First-principles data

r2SCAN+rVV10 gives C5H12CuIN2S (P-1) an electron occupation of the 2p subshell per carbon atom of 2.9, a centroid of the occupied C 2p PDOS (E_VBM = 0) of -6.73 eV, an electron occupation of the 3p subshell per sulfur atom of 4.4, a centroid of the occupied S 3p PDOS (E_VBM = 0) of -4.20 eV, an electron occupation of the 5p subshell per iodine atom of 5.7 and a centroid of the occupied I 5p PDOS (E_VBM = 0) of -2.10 eV. r2SCAN gives In4Pd2RhCa (No. 166) an E_form of -0.54 eV atom⁻¹. r2SCAN gives Zn4CuLa2Si3 (No. 115) an electronic density of states at the Fermi level N(EF) of 0.20 per eV per atom. r2SCAN predicts that Ru2FeSi (P4/mmm) has an interband part of Im ε(ω) at a photon energy of 3 eV of 20 and an interband part of Im ε(ω) at a photon energy of 5 eV of 8.7. r2SCAN predicts that La2Ga3Al5 (Ibam) has an E_form of -0.48 eV atom⁻¹. r2SCAN shifted to the HSE06 gap+SOC predicts that PbK2P4O12 (No. 82) has an energy at which direct absorption first reaches 1 per micrometre of 5.65 eV, a calculated E_onset − Eg of 0.03 eV, an energy at which direct absorption first reaches 10 per micrometre of 5.86 eV, an α_dir(589 nm) of 0.00 per μm and a maximum theoretical PV efficiency for a 0.5-micrometer-thick absorber (direct absorption only) of 0.0 %. r2SCAN predicts that SmRhIn2 (Cmcm) has a real relative permittivity (n² − k²) at 633 nm of 1.5 and an imaginary relative permittivity (2nk) at 633 nm of 17. HSE06 gives cobalt(II) metaphosphate (CoP2O6) (No. 15) a largest sphere-integrated Co moment magnitude of 2.65 μ_B. r2SCAN gives Zn2Au4Mg2Ba3 (No. 164) an electric field gradient Vzz at Zn of 8.42 ×10²¹ V/m², a Zn quadrupolar asymmetry parameter ηQ of 0.00, an unsigned quadrupole coupling constant (QCC) of Zn of 24.8 MHz and a highest Zn NQR frequency of 7.45 MHz. r2SCAN predicts that In5Co2La4 (No. 10) has a nearest-neighbour Co–Co distance of 2.41 Å, a nearest-neighbour bond length d(La–Co) of 3.00 Å and a nearest-neighbour In–In distance of 3.02 Å. r2SCAN gives Y4AsS2 (C2/m) an E_form of -1.73 eV atom⁻¹. r2SCAN+rVV10 shifted to the HSE06 gap gives Ba2MgHfSe5 (Cmc21) a calculated E_onset − Eg of 0.41 eV, an energy at which direct absorption first reaches 10 per micrometre of 3.20 eV, an α_dir(589 nm) of 1.8 per μm and a maximum theoretical PV efficiency for a 0.5-micrometer-thick absorber (direct absorption only) of 16.9 %. r2SCAN predicts that AlIrNiNb (No. 119) has a magnetic moment on the niobium atom of 0.19 μ_B, a magnetic moment on the nickel atom of 0.67 μ_B and a magnetic moment on the iridium atom of 0.13 μ_B. r2SCAN+rVV10 predicts that C3H12Li2N6O7S (No. 15) has a rate of change of the band gap with pressure of 134 meV/GPa, a calculated slope of Eg versus the natural logarithm of volume of -3.36 eV, a calculated dE_g^dir/d ln V of -3.43 eV and a hydrostatic bulk modulus of 25.1 GPa. r2SCAN gives Zn9Au2Ba (No. 141) a N(EF) including spin-orbit coupling of 0.32 per eV per atom. r2SCAN predicts that InSr (No. 139) has an elastic shear modulus of 20.5 GPa, a modulus of elasticity in tension of 50.5 GPa, a Poisson's ratio (μ) of 0.23, a D_calc of 5.10 g/cm3, a hydrostatic bulk modulus of 31.3 GPa and an AU of 0.26. r2SCAN+rVV10 gives YbCaBr4 (No. 65) an average Bader volume of Ca of 13.8 Å³, an average Bader volume of Yb of 17.1 Å³ and an average Bader volume of Br of 41.6 Å³. r2SCAN+U predicts that BaCoTeO6 (C2) has an average electron effective mass of 17.00 m_e. r2SCAN gives NiPdCuAu (I-4m2) a magnetic moment of 0.25 μB/atom. r2SCAN+U predicts that MgSnVF6 (P-31c) has an electric field gradient Vzz at V of 0.85 ×10²¹ V/m², a V quadrupolar asymmetry parameter ηQ of 0.00, an unsigned quadrupole coupling constant (QCC) of V of 1.07 MHz, a highest V NQR frequency of 0.230 MHz, an electric field gradient Vzz at F of -4.88 ×10²¹ V/m² and a F quadrupolar asymmetry parameter ηQ of 0.45. r2SCAN+rVV10 gives TiInTe2 (No. 164) an elastic stiffness C11 of 64.1 GPa, an elastic stiffness C12 of 19.7 GPa, an elastic stiffness C13 of 31.9 GPa, an elastic stiffness C33 of 64.9 GPa, an elastic stiffness C44 of 20.6 GPa and an elastic stiffness C14 of -6.2 GPa. r2SCAN predicts that In5Rh6Ca (No. 65) has an electron occupation of the 4d subshell per rhodium atom of 8.5, a band center ε_4d − EF of occupied Rh states of -2.38 eV, an electron occupation of the 5s subshell per indium atom of 1.0, a band center ε_5s − EF of occupied In states of -6.70 eV, an electron occupation of the 5p subshell per indium atom of 2.0 and a band center ε_5p − EF of occupied In states of -3.79 eV. r2SCAN predicts that ZnAg3Y2 (No. 25) has an elastic shear modulus of 20.7 GPa, a modulus of elasticity in tension of 56.7 GPa, a Poisson's ratio (μ) of 0.37, a D_calc of 7.31 g/cm3, a hydrostatic bulk modulus of 65.9 GPa and an AU of 0.47. r2SCAN shifted to the HSE06 gap gives BaPb(SO4)2 (Pmc21) a refractive index in the long-wavelength limit of 1.78, a clamped-ion dielectric permittivity ε(∞) of 3.16, a real part of the complex refractive index at 589 nm of 1.80, a long-wavelength birefringence of 0.019, a birefringence Δn at 589 nm of 0.019 and an Abbe number of 54.